Calculated properties

Task: estimate the r2SCAN result for Li interstitial migration in niobium subnitride (Nb<sub>2</sub>N) in #162.
Answer: net atomic charge of Li from Bader analysis, lowest-energy state 0.74 e, local magnetic moment on Li in the most stable configuration 0 μB, relaxation volume Ω<sub>rel</sub> of the lowest-energy state 6.2 Å^3, closest Li-N contact in the lowest-energy structure 2.24 Å and closest Li-Nb contact in the lowest-energy structure 2.25 Å